Calculated properties

With phonons alone in PBEsol, at 300 K, we obtain for LaYIn6 [P4/mmm] an electronic mean free path ℓ at T = 300 K of 8.7 nm. Calculations on Cu$_{2}$MgSnS$_{4}$ (copper magnesium tin sulfide) [P-42m, no. 111] with HSE06 yield a calculated minimum vertical gap between the valence and conduction bands of 1.23 eV. As measured, Cu2MgSnS4 (I-42m) has a band gap of 1.6 eV.